Calculated properties

r²SCAN gives Zn at the Cr position in orthorhombic CrSbSe3 in Pnma, #62 (substituted fraction x = 1/8) a total magnetization of the cell of 20 μB and a maximum atom-resolved spin moment of 3.052 μB.
SevenNet-0 (machine-learned potential) gives BaCdOS in P63mc a mean atomic volume of 25 Å³/atom.
HSE06 gives the cubic YScInAl (110) surface in F-43m, #216 (10.0 Å thick) a near-Fermi-level density of states (DOS, window half-width ≈ 0.2 eV) of 0.408 states/eV per atom.
r²SCAN predicts that the (001) surface of BaMgAg in Pnma (9.0 Å film) has an average nearest-neighbor distance of 2.980 Å, a height difference between the highest and lowest nuclei in the film of 8.381 Å and a separation of the closest pair of atoms of 2.764 Å.